Within r2SCAN, a bismuth substitutional on scandium (8-fold site) in hexagonal Sc5Si3 in P6_3/mcm, no. 193 (5% Bi substitution) is found to have a DOS within ~0.4 eV of EF of 0.612 states/eV per atom. Within r²SCAN+SOC, a scandium substitutional on zirconium in hexagonal GaRhZr in P-62m, no. 189 (11.1% Sc substitution) (remark: doubtful: the cells may differ in a second way, such as a distortion that only some of them made, so their differences needn't come from the stated change) is found to have a DOS within ~0.4 eV of EF of 0.530 states/eV per atom. A platinum substitutional on copper (site 2 of 2) in triclinic Zn10Cu2Mg in P-1, no. 2 (1 of 4 replaced) was studied in HSE06, where its DOS within ~0.4 eV of EF equals 0.232 states/eV per atom. Within LDA, a neutral yttrium vacancy defect (next to 2 P, 1 Si and 3 Te) in monoclinic Y4SiPTe2 in P2/m, no. 10 (supercell of 32 atoms) is found to have a DOS within ~0.4 eV of EF of 0.215 states/eV per atom. Within PBEsol, a lead substitutional on indium (11-fold site) in hexagonal In6Au4Ba in P-6m2, no. 187 (1 of 18 replaced) (remark: doubtful) is found to have a DOS within ~0.4 eV of EF of 0.389 states/eV per atom. Within HSE12s, Mg substituting for Ta (site 2 of 2) in TaSe3 in P21/m (1 in 8) is found to have a DOS within ~0.4 eV of EF of 0.172 states/eV per atom. A lead substitutional on platinum (site 2 of 3) in trigonal Al3NiPt in P3m1, no. 156 (1 of 12 replaced) was studied in r2SCAN, where its DOS within ~0.4 eV of EF equals 0.210 states/eV per atom. A neutral zirconium vacancy defect in tetragonal Pt2IrZr in P4/mmm, no. 123 (supercell of 32 atoms) was studied in r2SCAN, where its DOS within ~0.4 eV of EF equals 0.624 states/eV per atom. Within r2SCAN, monoclinic Co2FeRh6Ti3 in C2/m, no. 12 (remark: not the ground state; doubtful: it relaxed to a cell whose proportions differ from the given one's by over 8%) is found to have a DOS within ~0.4 eV of EF of 0.603 states/eV per atom, a spin polarization near the Fermi level of -48.65 %, a GH of 83.76 GPa, a Young's modulus E in the Hill approximation of 222.3 GPa, a highest phonon frequency at q = 0 for the cell used in the calculation of 282.9 cm⁻¹ and a maximum local spin moment of 3.375 μ_B. Within HSE12s, a neutral selenium vacancy defect (site 1 of 3) in orthorhombic BiAg3Se4 in Pmn2_1, no. 31 (supercell of 32 atoms) (remark: doubtful: the cells may differ in a second way, such as a distortion that only some of them made, so their differences needn't come from the stated change) is found to have a DOS within ~0.4 eV of EF of 0.448 states/eV per atom. Within WC, a neutral zinc self-interstitial in tetragonal Ni2ZnSe4 in I4_1/amd, no. 141 (supercell of 28 atoms) (remark: doubtful: a label or description may not fit the structure that was computed) is found to have a DOS within ~0.4 eV of EF of 0.622 states/eV per atom. Within r2SCAN, Sn substituting for In in Yb3InC in Pm-3m (1 in 8) (remark: doubtful) is found to have a DOS within ~0.4 eV of EF of 5.454 states/eV per atom.